Calculated properties

| formula | symmetry | system | functional | CBM depth below vacuum [eV] |
|---|---|---|---|---|
| BaCrF4 | I4/mcm | (101) surface, ending in F over Cr, from the bulk band edges | r2SCAN+U | 2.11 |
| tetragonal ordered Zr0.75Ti0.25O2 (112) surface | I-42m | terminated by 2 O over O, from the bulk band edges | r2SCAN | 3.66 |